First-principles data

AlRh2Mg2(100) in P4/mbm, no. 127 (6.3 Å film) was studied in DFT-HSE06, where its computed band gap equals 0.00 eV. Within DFT-HSE06, Au4Si(110) in I-42m, no. 121 (12.0 Å film) is found to have a computed band gap of 0.00 eV. Within DFT-HSE06, Fe3Al2 in Fdd2 is found to have a computed band gap of 0.00 eV. Within DFT-PBEsol, Ni2PtCo3Fe4(110) in P4mm, no. 99 (8.0 Å film) is found to have a computed band gap of 0.00 eV. Within DFT (LDA), GaTi2C in R-3m, no. 166 is found to have a computed band gap of 0.00 eV. Within DFT-PBEsol, PdCo2La6(11-20) in P-31m, no. 162 (7.0 Å film) is found to have a computed band gap of 0.00 eV. Within DFT-PBEsol, YK2O6I(110) in Fm-3m, no. 225 (8.7 Å film) is found to have a computed band gap of 1.30 eV. MoPAs(110) in C2/m, no. 12 (5.9 Å film) was studied in DFT-HSE06, where its computed band gap equals 0.00 eV. Within r²SCAN+SOC, Ta3Ge2(100) in P4/mbm, no. 127 (10.2 Å film) is found to have a computed band gap of 0.00 eV. The (001) surface of MnSbSe2Br in Pnma (12.7 Å film) was studied in HISS (remark: not the ground state), where its computed band gap equals 1.65 eV. Within WC, CrW3V4(110) in P4/mmm, no. 123 (4.3 Å film) is found to have a computed band gap of 0.00 eV. Within DFT-HSE06, the (001) surface of ZrPdIn2 in Cmcm (3.5 Å film) is found to have a computed band gap of 0.00 eV. Within PBEsol+DMFT, RuLiO2 in Pnnm, no. 58 is found to have a computed band gap of 0.00 eV. SrCo2Ga2 in I4/mmm was studied in DFT-r2SCAN, where its computed band gap equals 0.00 eV. Within DFT-PBEsol, Al18Ni3Ti2Ta in C2, no. 5 is found to have a computed band gap of 0.00 eV. Within r²SCAN-L, TaIr2Ga in I4/mmm is found to have a computed band gap of 0.00 eV.